| Compound | Symmetry | Method | Remark | net magnetization [Bohr magnetons per atom] |
|---|---|---|---|---|
| HfNbNi$_2$ | #160 | r2SCAN | - | 0.00 |
| Sr3Y2P4 | R3 | r2SCAN | - | 0.00 |
| Y$_3$Ni$_6$N | #71 | r2SCAN | the magnetic order is undecided | 0.09 |
| niobium nitride | #189 | PBEsol | - | 0.00 |
| LuGa$_3$O$_6$ | #166 | r2SCAN | - | 0.00 |
| ScAlP2 | Pmm2 | r²SCAN+rVV10 | - | 0.00 |
| Sr3RuSb3 | P63/mcm | r2SCAN | - | 0.00 |
| KNaVMoO6 | P4/nmm | r2SCAN | the magnetic order is undecided | 0.00 |
| MnIr$_3$Ga$_2$ | #164 | r2SCAN | - | 0.00 |
| FeSbO3 | R-3 | r²SCAN+U+rVV10 | - | 0.00 |
| ZnBeAlSi$_2$BN$_6$ | #1 | r2SCAN | - | 0.00 |
| Y2FeSn4 | Amm2 | r2SCAN | - | 0.00 |
| Cu$_3$WO$_5$ | #7 | r²SCAN+U | the magnetic order is undecided | 0.11 |
| trigonal NaCo₂F₆ | P312 | r²SCAN+U | - | 0.00 |
| ZnGe$_2$P$_2$ | #81 | r²SCAN+rVV10 | - | 0.00 |
| NbRuIn$_2$Sn$_3$ | #47 | r2SCAN | - | 0.00 |
| SrRu$_2$O$_4$ | #65 | r2SCAN | - | 0.00 |
| NiTh$_5$N$_4$ | #63 | r2SCAN | - | 0.00 |
| NiTi2V2N3 | P-3m1 | r2SCAN | the magnetic order is undecided | 0.16 |
| Y$_4$O$_5$ | #12 | r²SCAN+rVV10 | the magnetic order is undecided | 0.04 |
| MgZn$_2$P$_2$ | #164 | r2SCAN | - | 0.00 |
| SnGe$_5$Si | #17 | r2SCAN | - | 0.00 |
| CaY2Ag2O5 | P21/c | r2SCAN | - | 0.00 |
| V$_3$In$_2$Sn$_5$ | #2 | r2SCAN | - | 0.00 |